DFT results

1. amorphous InGaZnO4 generated with a cooling rate of 270 K/ps, O atom (bonded to 2 In and 1 Ga; 3.74 Å from the defect) at an O vacancy with one H 4.6 Å away (charge +1; as H on metal; the missing O was bonded to 1 In and 3 Zn; the metals nearest to the vacant site are Zn at 1.9 Å, Zn at 2.3 Å, In at 2.6 Å, Zn at 2.9 Å and Ga at 3.2 Å): HSE06 on r²SCAN geometries (remark: such values missed their lab check; a learned potential made the glass; includes a lasting rearrangement of the glass) quadrupole coupling C_Q of ¹⁷O 4.56 MHz
2. w-BeO:Zn with Zn at 41.7% of cation sites, cell relaxed to zero stress, single Be28Zn20O48 SQS, all units switched together via the layered hexagonal phase: LDA spontaneous polarization (half the charge switched along c) 108.9 μC/cm²
3. the reaction AlI3* → AlI2* + I* on Al/Ni-terminated NiAl(110) precovered with 2.4 acac per nm², 1.64 nm² cell, acac: acetylacetonate: harmonic transition-state theory on optB88-vdW//rev-vdW-DF2 (remark: the same calculation in rev-vdW-DF2 missed its lab check on clean surfaces' barriers; the saddle has no imaginary mode on a rigid slab; DFT didn't follow the whole path; may be too fast, as any rise to the separated fragments isn't counted) log10 of the reaction probability per collision from the gas (300 °C, if the layer doesn't block it) 0.0
4. Ge(111), with one H on each top Ge atom, etch step (*Ge)SiBr3 + H2O(g) → *GeH + SiBr3(OH)(g) (H2O breaking the last Si-Ge back bond), 1.25 nm² cell: HSE06-D3(BJ)//r²SCAN+rVV10 (remark: its k-points omit Γ, so the gap may be too wide) lowest unoccupied level of the slab (after the step, with any gaseous product gone, relative to vacuum) -3.06 eV